## HfTaN in P3m1
HSE results
E_form: -1.17 eV atom⁻¹